Computed values

amorphous InGaZnO<sub>4</sub>, O atom (bonded to 2 In and 1 Ga; 2.83 Å from the defect) at an O vacancy holding two H (charge 0; as two H on metals; the missing O was bonded to 1 In, 1 Ga and 1 Zn; nearest metals Ga at 1.8 Å, Zn at 2.2 Å, In at 2.3 Å, Zn at 2.8 Å and Ga at 3.6 Å) by LAK on r2SCAN geometries (remark: such values missed their lab check; a learned potential made the glass; includes a lasting rearrangement of the glass) -> electric quadrupole coupling constant C_Q of the O-17 nucleus 4.41 MHz